Simulation summary

[band alignment in G0W0 (on r²SCAN's bands)] CsNaSe2 (P63/mmc), (10-10) surface: G₀W₀ ionisation potential (IP) = 4.80 eV, EA (G0W0, most stable surface) = 2.14 eV
[band alignment in G0W0 (on r²SCAN's bands)] orthorhombic PbTiO4(100) (Pca21): G₀W₀ ionisation potential (IP) = 8.33 eV, EA (G0W0, most stable surface) = 5.96 eV
[band alignment in G0W0 (on r²SCAN's bands)] Nb3VO6(SO4)4 (P1), (001) surface: G₀W₀ ionisation potential (IP) = 10.93 eV, depth of the G0W0 quasiparticle conduction band edge below the vacuum level = 7.28 eV
[band alignment in G0W0 (on r²SCAN's bands)] tetragonal GaSbO4(100) (I41md): G₀W₀ ionisation potential (IP) = 9.66 eV, EA (G0W0, most stable surface) = 6.16 eV